Within PBEsol on HSE06 geometries, a substitutional tin impurity at the gallium site adjacent to fluorine in an interstitial position (Sn_Ga–F_i) in wurtzite gallium mononitride [P6_3mc] (charge +1, spin 1/2, about C1 symmetry, nucleus: Ga with 4 N at 1.95 to 1.96 Å, 2.68 Å from the atom with the most spin) is found to have a nuclear quadrupole coupling constant (NQCC) of gallium-69 of -2.84 MHz and a N↑ − N↓ in the atom's Voronoi cell of 0.000 electrons.

Within HSE06, a substitutional beryllium impurity at the gallium site adjacent to a substitutional lithium impurity at the gallium site (Be_Ga–Li_Ga) in beta-gallium sesquioxide (charge 0, spin 1/2, on the Ga site with 4 O at a mean 1.84 Å and the Ga site with 4 O at a mean 1.84 Å, about C1 symmetry, nucleus: Ga with 6 O at 1.94 to 2.08 Å, 1.96 Å from the atom with the most spin) is found to have a nuclear quadrupole coupling constant (NQCC) of gallium-69 of 11.1 MHz, an asymmetry parameter of the electric-field-gradient (EFG) tensor of 0.04, a N↑ − N↓ in the atom's Voronoi cell of -0.005 electrons, a s-orbital spin population in the atom's PAW sphere of -0.003 electrons, a net p-electron spin within the atom's projector augmented-wave sphere of -0.005 electrons and a d-projected spin magnetization within the atom's PAW sphere of 0.001 electrons.